With r2SCAN+rVV10, we obtain for h-BN-like GaN with 8.33% In substitution on the cation sublattice, layers constrained to be planar (pinned to the wurtzite polymorph's (0001) surface mesh, biaxial in-plane strain of +1%, cation disorder from a single Ga<sub>44</sub>In<sub>4</sub>N<sub>48</sub> SQS) an average Bader charge of Ga of 1.70 e, an average Bader charge of In of 1.66 e and an average Bader charge of N of -1.70 e.
With r2SCAN+rVV10, we obtain for layered hexagonal GaN co-doped with 8.33 cat% Ca and 8.33 cat% Zr, held flat (pinned to the wurtzite polymorph's (0001) surface mesh, biaxial in-plane strain of -2%, cation disorder from a single Ga<sub>40</sub>Ca<sub>4</sub>Zr<sub>4</sub>N<sub>48</sub> SQS) an average Bader charge of Ga of 1.65 e, an average Bader charge of Ca of 1.42 e, an average Bader charge of Zr of 2.33 e and an average Bader charge of N of -1.69 e.